Computed values

Q: What does r2SCAN+rVV10//rev-vdW-DF2 give for SiH4 adsorbed on the Si-terminated C54-TiSi2(111) surface precovered with 8.8 Si atoms/nm² (periodic surface cell of 1.36 square nanometres) (remark: the same calculation in rev-vdW-DF2 missed its lab check on clean surfaces)?
A: The adsorption energy (negative values indicate binding) is -0.21 eV.

Task: estimate the transition-state theory on r2SCAN+rVV10 result for the reaction Hf-N-H* + Si2Cl6 → Hf-N-Si(SiCl3)Cl2* + HCl (next cycle's ligand exchange; following N-H* + HfCl4 → N-HfCl3* + HCl and then N-HfCl3* + NH3 → N-HfCl2(NH2)* + HCl and then N-HfCl2(NH2)* + NH3 → N-HfCl(NH2)2* + HCl and then N-HfCl(NH2)2* + NH3 → N-Hf(NH2)3* + HCl; the grafted Hf is bonded to one N and two NH2 of the surface; SiCl3 = trichlorosilyl) on β-Si3N4 (0001) surface with NH2 and NH densities of 6.0 and 6.0 nm⁻², respectively (1.50 nm² simulation cell) (remark: this method missed its lab check on barriers; a higher saddle may lie on the way; a lower path may exist; the products lie above the transition state).
Answer: log10(k/s⁻¹) from the adsorbed state at 100 °C 5.9, log10(k/s⁻¹) from the adsorbed state at 200 °C 7.3, log10(k/s⁻¹) from the adsorbed state at 300 °C 8.2 and log10(k/s⁻¹) from the adsorbed state at 400 °C 8.9